Within transition-state theory on PBEsol, a single In adatom at a type-A step edge (square microfacet) of Pd(111) (remark: the same calculation in r2SCAN+rVV10 missed its lab check on barriers) is found to have a rate per path of hopping along the step's foot (25 °C) of 5.1e+06 s⁻¹, a rate per path of hopping along the step's foot (100 °C) of 7.3e+07 s⁻¹, a rate per path of hopping along the step's foot (250 °C) of 1.5e+09 s⁻¹ and a rate per path of hopping along the step's foot (400 °C) of 8.1e+09 s⁻¹.